Calculated properties

optB86b-vdW gives the point defect Li$_{\mathrm{Mg}}$ in tetragonal intermetallic MgYSn$_2$ (P4/mmm, #123) (1 out of 8) a density of states within about 0.4 eV of the Fermi level of 0.489 states/eV per atom.
HISS gives a (11$\bar{2}$0)-oriented slab of zirconium oxide Zr$_3$O (thickness: approx. 11 Å) (remark: doubtful: this k-mesh is coarse for a metal) a work function of 3.37 eV.
HSE06 gives orthorhombic barium magnesium sulfide BaMg$_2$S$_3$ (Immm, #71) a lattice constant a of 4.092 Å, a lattice constant b of 5.203 Å and a lattice constant c of 12.98 Å.
rev-vdW-DF2 gives monoclinic BiSbSeTe$_2$ (P2/m, #10) a computed band gap of 0.00 eV.
r2SCAN gives the point defect Al$_{\mathrm{Sn}}$ (next to 4 S and 2 Te) in monoclinic Sn$_3$PtS$_6$Te$_2$ (Cm, #8) (1 out of 12) a lattice constant a of 12.79 Å, a lattice constant b of 7.650 Å, a lattice constant c of 7.417 Å, a mean distance from the doped site to its 6 nearest neighbours of 2.574 Å and a change in volume per atom of -1.876 %.
PBEsol+DMFT gives Co8Ga (I4/mmm) a largest lasting moment of a d shell in the paramagnet of 0.701 μB, a largest instantaneous moment of a d shell of 1.577 μB and a mass enhancement of the quasiparticles of 2.083.
vdW-DF-C09 gives the point defect Ga$_{\mathrm{Mg}}$ (q = 0) in tetragonal intermetallic Mg$_4$LaGa$_3$ (P4/mmm, #123) (32-site supercell, all Δμ = 0 relative to the elemental phases) (remark: doubtful: it includes the strain energy of another functional's geometry) a formation energy of -0.09 eV.
SCAN+rVV10 predicts that the point defect Ag$_{\mathrm{Ti}}$ in rhombohedral hafnium niobium titanium carbide Hf$_2$NbTi$_2$C$_5$ (R$\bar{3}$m, #166) (1 out of 8) (remark: doubtful: it includes the strain energy of another functional's geometry) has a substitution energy of 7.73 eV.
r2SCAN gives Zn substituting for Pt (next to 4 Au and 8 Pt) in CrPt6Au (P4/mmm) (1 in 24) a substitution energy of -1.04 eV.
PBEsol gives the point defect V$_{\mathrm{Zn}}$ (q = 0) in cubic intermetallic HfRh$_2$Zn (Fm$\bar{3}$m, #225) (32-site supercell, all Δμ = 0 relative to the elemental phases) a formation energy of 2.55 eV.
HSE06 gives a neutral O interstitial in HfGeO4 (P21212) (24-atom cell) a computed widest gap near the Fermi level of 4.752 eV and a computed gap between filled and empty levels of 4.752 eV.
PBEsol gives Al substituting for As (site 2 of 2) in Sc8As3Se4 (C2/m) (1 in 6) a substitution energy of 3.00 eV.
r2SCAN+SOC gives the point defect Sr$_{\mathrm{La}}$ (q = 0) in trigonal strontium lanthanum copper arsenide SrLaCu$_2$As$_2$ (P$\bar{3}$m1, #164) (24-site supercell, all Δμ = 0 relative to the elemental phases) (remark: doubtful: it includes the strain energy of another functional's geometry) a formation energy of 0.64 eV.
SCAN gives monoclinic intermetallic Ta$_2$NbW$_3$Al$_2$ (C2, #5) (remark: doubtful: it includes the strain energy of another functional's geometry) a formation energy of -0.12 eV per atom.
r2SCAN predicts that the (100) orthorhombic intermetallic NiTi surface (Pnma, #62) (10.2 Å slab) has a density of states within about 0.2 eV of the Fermi level of 0.911 states/eV per atom.
r2SCAN gives the (010) orthorhombic intermetallic Nb$_8$Fe surface (Fmmm, #69) (19.4 Å slab) a surface energy of 2.38 J/m².
r2SCAN gives the (100) surface of CuSn4 (P4/nbm) (6.3 Å film) a mean distance to the nearest neighbour of 2.763 Å, a distance between the film's outermost nuclei of 4.032 Å and a shortest distance between two atoms of 2.684 Å.
DD-RSH-CAM predicts that N substituting for S (3-fold site) in CoS2Cl2 (C2/m) (1 in 12) has a net spin moment of the cell of 1 μB.
r2SCAN gives the (110) tetragonal intermetallic CaMgLa$_2$ surface (P4mm, #99) (7.8 Å slab) a work function of 2.84 eV.
HSE06 gives the (010) orthorhombic MnSnSb$_2$O$_8$ surface (Cmmm, #65) (3.4 Å slab) (remark: not the ground state) an ionization energy of 6.31 eV.
r2SCAN predicts that cubic intermetallic TaRuPt$_4$ (F$\bar{4}$3m, #216) has a volume of 16.1 Å³ per atom.
PBEsol predicts that the point defect N$_{\mathrm{i}}$ (q = 0) in rhombohedral Y$_8$Ge$_3$SbTe$_4$ (R$\bar{3}$m, #166) (supercell of 32 atoms) has a density of states within about 0.4 eV of the Fermi level of 0.207 states/eV per atom.
BEEF-vdW gives the (100) tetragonal calcium zinc platinum germanide CaZnPtGe$_2$ surface (I$\bar{4}$m2, #119) (8.3 Å slab) a work function of 4.14 eV.
HISS predicts that the point defect V$_{\mathrm{Mg}}$ (q = 0) (10-fold site) in tetragonal intermetallic BaMg$_8$Al$_4$ (I4/mmm, #139) (supercell of 52 atoms) has a density of states within about 0.4 eV of the Fermi level of 0.338 states/eV per atom.